Calculated properties

zinc-blende GaAs (space group F-43m), Ga on As's site next to O on As's site, charge -1, atom: As with 4 Ga at 2.43 to 2.48 Å, 3.9 Å from the defect / HSE06 ΔSCF on r2SCAN geometries (remark: such values missed their lab check; one k-point can split like atoms by about 0.3 eV) / As 3d core-level shift relative to the perfect crystal: -0.38 eV
CuAu-I ordered In<sub>0.5</sub>Ga<sub>0.5</sub>As, Sn<sub>In</sub>–v<sub>Ga</sub> complex, In and Ga in alternate (001) planes (the real alloy is mostly random), charge -2, atom: As with 1 Ga at 2.42 Å and 2 In at 2.60 Å, 2.2 Å from the defect / r2SCAN ΔSCF (remark: such values missed their lab check; one k-point can split like atoms by about 0.3 eV) / As 3d core-level shift relative to the perfect crystal: -1.02 eV / As 3d initial-state CLS vs. defect-free bulk: -0.98 eV / screening contribution to the As 3d binding-energy shift with respect to the pristine crystal: -0.04 eV